Calculated properties

| compound | space group | theory | result |
|---|---|---|---|
| orthorhombic La2PdSn6 | Amm2 | DFT (r2SCAN) | product of resistivity and electron mean free path along the least favourable axis 92.0 ×10⁻¹⁶ Ω m² |
| tetragonal DyIrSi3 | I4mm | DFT (r2SCAN) | product of resistivity and electron mean free path along the least favourable axis 20.8 ×10⁻¹⁶ Ω m² |
| Pd3AuSn | Cmcm | DFT (r2SCAN) | product of resistivity and electron mean free path along the least favourable axis 18.7 ×10⁻¹⁶ Ω m² |
| monoclinic Sc8Fe2Ga | C2/m | DFT (r2SCAN) | product of resistivity and electron mean free path along the least favourable axis 56.0 ×10⁻¹⁶ Ω m² |
| Sn5Te6 | R-3m | r²SCAN+rVV10 | product of resistivity and electron mean free path along the least favourable axis 41.8 ×10⁻¹⁶ Ω m² |
| monoclinic Pd5P | C2/m | DFT (r2SCAN) | product of resistivity and electron mean free path along the least favourable axis 14.2 ×10⁻¹⁶ Ω m² |
| MgHf3Ir4 | R-3m | DFT (r2SCAN) | product of resistivity and electron mean free path along the least favourable axis 11.8 ×10⁻¹⁶ Ω m²; spin polarization of the current 47 % |
| orthorhombic ScPd2Sn2 | Pmmn | DFT (r2SCAN) | product of resistivity and electron mean free path along the least favourable axis 51.3 ×10⁻¹⁶ Ω m² |
| rhombohedral Mn4Co8Ga3Si | R-3m | DFT (r2SCAN) | product of resistivity and electron mean free path along the least favourable axis 21.0 ×10⁻¹⁶ Ω m²; spin polarization of the current 62 % |
| monoclinic Ti3V4Mo2 | C2/m | DFT (r2SCAN) | product of resistivity and electron mean free path along the least favourable axis 21.0 ×10⁻¹⁶ Ω m² |
| rhombohedral CaPd4AlSn2 | R-3m | DFT (r2SCAN) | product of resistivity and electron mean free path along the least favourable axis 17.7 ×10⁻¹⁶ Ω m² |
| LaRhIrSnP | P4/nmm | DFT (r2SCAN) | product of resistivity and electron mean free path along the least favourable axis 44.3 ×10⁻¹⁶ Ω m² |
| monoclinic Rh3PtSn4 | Pm | DFT (r2SCAN) | product of resistivity and electron mean free path along the least favourable axis 33.6 ×10⁻¹⁶ Ω m² |
| triclinic FePd8Au3 | P-1 | DFT (r2SCAN) | product of resistivity and electron mean free path along the least favourable axis 13.3 ×10⁻¹⁶ Ω m²; spin polarization of the current 39 % |
| monoclinic FeNi2 | C2/m | DFT (r2SCAN) | product of resistivity and electron mean free path along the least favourable axis 10.4 ×10⁻¹⁶ Ω m²; spin polarization of the current 75 % |
| tetragonal Y2Pt4InGe3 | P-4m2 | DFT (r2SCAN) | product of resistivity and electron mean free path along the least favourable axis 15.5 ×10⁻¹⁶ Ω m² |
| tetragonal La3BiO2 | I4/mmm | DFT (r2SCAN) | product of resistivity and electron mean free path along the least favourable axis 34.4 ×10⁻¹⁶ Ω m² |
| tetragonal Ti3Ru2Ag | P4/mmm | DFT (r2SCAN) | product of resistivity and electron mean free path along the least favourable axis 18.9 ×10⁻¹⁶ Ω m² |
| orthorhombic CaNi5P2 | Immm | DFT (r2SCAN) | product of resistivity and electron mean free path along the least favourable axis 16.0 ×10⁻¹⁶ Ω m²; spin polarization of the current 8 % |
| tetragonal ZrCu2Zn9 | I4_1/amd | DFT (r2SCAN) | product of resistivity and electron mean free path along the least favourable axis 29.4 ×10⁻¹⁶ Ω m² |
| Sr2Au3Sn4Ge | P-4m2 | DFT (r2SCAN) | product of resistivity and electron mean free path along the least favourable axis 59.2 ×10⁻¹⁶ Ω m² |
| La2YTe4 | I-42d | r²SCAN+rVV10 | product of resistivity and electron mean free path along the least favourable axis 30.4 ×10⁻¹⁶ Ω m² |
| orthorhombic HfFeB3 | Cmcm | DFT (r2SCAN) | product of resistivity and electron mean free path along the least favourable axis 50.1 ×10⁻¹⁶ Ω m² |
| La2Co3Al9 | C2/c | DFT (r2SCAN) | product of resistivity and electron mean free path along the least favourable axis 45.4 ×10⁻¹⁶ Ω m² |